- a-InGaZnO₄ at a low density of 5.53 g/cm³, Zn atom (with a share of the trapped electrons; neighbours O at 1.96, 2.09 and 2.34 Å; nearest metal Zn at 2.49 Å; 2.47 Å from the defect) at interstitial H (charge -1; as a hydroxyl; nearest metals Ga at 2.4 Å, Zn at 2.5 Å, Zn at 2.5 Å, Zn at 2.9 Å and Ga at 3.1 Å): HSE06 ΔSCF on r2SCAN geometries (remark: not checked against measurements; a learned potential made the glass; it may ionize in a larger cell; metals trap two of the electrons, and in HSE06 such forms are almost never as stable as charge +1; includes a lasting rearrangement of the glass; without the cell's charged background, about 0.2 eV higher per unit of positive charge) core-electron binding energy shift ΔCEBE of Zn 2p from the Zn mean in the defect-free film -0.30 eV